DFT results

Zirconium-site silver in monoclinic zirconia (P2₁/c) (charge 0, spin 1/2, about C1 symmetry, nucleus: Zr with 7 O at 2.05 to 2.29 Å, 2.12 Å from the atom with the most spin) was studied in r²SCAN on HSE06 geometries (remark: a lower, rearranged state exists; the isotropic part is numerically unsure by about 3 MHz; the isotropic part lacks core polarization; in a test radical the isotropic part was over 25% off the all-electron value), where its isotropic ⁹¹Zr hyperfine coupling a equals 11.1 MHz.